First-principles data

According to PBEsol on r2SCAN+rVV10 geometries, a vacuum-separated HfO₂ (001) slab containing 6 cation layers and constructed from the monoclinic structure (space group P21/c) (2×1 cell, bare, doped with 1 N for O and 1 F for O per 53 Å² cell, dopants in the second cation layer) (remark: the same calculation in r2SCAN+rVV10 missed its lab check) has an E_seg relative to the film center (negative favors segregation) of -0.033 eV per N.